First-principles data

HSE06 hybrid DFT run on orthorhombic LaNd2TaO7 (lanthanum neodymium tantalum oxide) (#62) (remark: 4f moments left out) finished: net magnetization = 0.0 μB/atom
r2SCAN+rVV10 run on monoclinic Ag1 Al1 Mg1 Te4 Zn1 (#7) finished: mass density = 5.00 g/cm3, energy above the convex hull of competing phases = 10 meV per atom, cohesive energy per atom = 3.13 eV per atom
r2SCAN meta-GGA run on cubic N16 Si1 Ti12 (#217) finished: formation enthalpy = -1.7 eV per atom
r2SCAN meta-GGA run on trigonal Ti13W4N19 (titanium tungsten nitride) (#164) finished: net magnetization = 0.0 μB/atom
r2SCAN+rVV10, with faces that a learned potential relaxed and DFT didn't run on rhombohedral Na2Sr4Be5Si5 (sodium strontium beryllium silicide) (#160) finished: E_form of a 5 nm particle from MLFF-relaxed slabs not re-relaxed in DFT = -0.129 eV per atom
r2SCAN+rVV10 run on LaPaC2 (R-3m), (10-17) surface finished: WF = 2.3 eV
r2SCAN meta-GGA run on cubic Ti2RuSi (titanium ruthenium silicide) (#225) finished: net magnetization = 0.0 μB/atom
r2SCAN meta-GGA run on Rb3Mg4Au3Sb2O12 (C2/m) finished: formation enthalpy = -1.8 eV per atom
r2SCAN meta-GGA run on Ta3V14S32 (P-3m1) (remark: the magnetic order is undecided) finished: net magnetization = 0.3 μB/atom
HSE06 hybrid DFT run on tetragonal Cu2 Mg1 Si1 Te4 (#121) finished: calculated direct gap E_g^dir = 1.65 eV, calculated E_gap with SO coupling = 1.35 eV
r2SCAN+rVV10 run on Mg2ZrTe4 (Cmmm) finished: calculated bandgap energy = 0.3 eV
r2SCAN meta-GGA run on tetragonal FeSb2 (iron antimonide) (#140), (1 0 0) face finished: WF = 4.5 eV
r2SCAN+rVV10 run on Tl4Ti3S14 (C2/c) finished: formation enthalpy = -0.8 eV per atom
r2SCAN meta-GGA run on monoclinic NaY14Ga3S12 (sodium yttrium gallium sulfide) (#8), (0 1 0) face (remark: on the NaY4GaS4 side of (010), N next to Y, H to Ga and Y) finished: energy barrier for NH3 dissociation from the molecularly adsorbed state (r²SCAN) = 0.84 eV, E_TS(NH3 dissociation, r²SCAN) = -0.13 eV, NH3 dissociated-state energy with the fragments next to each other (r2SCAN meta-GGA) = -1.13 eV
r2SCAN+rVV10 run on monoclinic CsSc3S5 (cesium scandium sulfide) (#11) finished: modulus of rigidity = 31 GPa, tensile modulus = 76 GPa
r2SCAN meta-GGA run on V6WRu (I4/mmm) finished: net magnetization = 0.0 μB/atom
r2SCAN+rVV10 run on Rh2Cu2Zn2Ge (I4/mmm) finished: mass density = 9.94 g/cm3, energy above the convex hull of competing phases = 49 meV per atom, cohesive energy per atom = 4.23 eV per atom, density of states at the Fermi level = 0.23 per eV per atom
HSE06 hybrid DFT run on Rb6Al3H4F11 (Pmmm) finished: calculated direct gap E_g^dir = 5.02 eV, calculated E_gap with SO coupling = 5.02 eV
r2SCAN meta-GGA run on c-Zr3N4 finished: mass density = 7.03 g/cm3, energy above the convex hull of competing phases = 61 meV per atom, cohesive energy per atom = 6.92 eV per atom; vs measured: density = 7.15 g/cm³ (cubic (c-Zr3N4))
HSE06+D3 run on tetragonal Cs2 Ge1 Mg1 Te4 (#121) finished: formation enthalpy = -0.8 eV per atom
HSE06 hybrid DFT run on orthorhombic BeIn2O4 (beryllium indium oxide) (#62) finished: calculated direct gap E_g^dir = 3.57 eV
r2SCAN+rVV10 run on Cs2S6O19 (C2/c), no spin finished: average volume per atom = 16 Å³ per atom
r2SCAN meta-GGA run on hexagonal Co5Ni2Sn6Sb (cobalt nickel tin antimonide) (#191) (remark: the magnetic order is undecided) finished: net magnetization = 0.0 μB/atom
r2SCAN meta-GGA run on orthorhombic BaNb2O5 (barium niobium oxide) (#65) finished: modulus of rigidity = 101 GPa, tensile modulus = 259 GPa